monoclinic BaTa2O6 (C2/m, no. 12), at 600 K by DFT-r2SCAN -> third-order force as a percentage of the second-order force for classical thermal displacements 21, percentage of the inverse lifetime of heat-carrying phonons due to four-phonon collisions 14, tunnelling contribution as a percentage of thermal conductivity 14
tetragonal CaMn2F6 (P4_2/mnm, no. 136), at 300 K by r2SCAN+U -> third-order force as a percentage of the second-order force for classical thermal displacements 25, percentage of the inverse lifetime of heat-carrying phonons due to four-phonon collisions 20, tunnelling contribution as a percentage of thermal conductivity 17
tetragonal Ca5Sb3F (I4/mcm, no. 140), at 300 K by r2SCAN+rVV10 -> third-order force as a percentage of the second-order force for classical thermal displacements 18, percentage of the inverse lifetime of heat-carrying phonons due to four-phonon collisions 12, tunnelling contribution as a percentage of thermal conductivity 17
8H perovskite NaBa4Ru3O12, at 300 K by DFT-r2SCAN -> third-order force as a percentage of the second-order force for classical thermal displacements 17, percentage of the inverse lifetime of heat-carrying phonons due to four-phonon collisions 9, tunnelling contribution as a percentage of thermal conductivity 16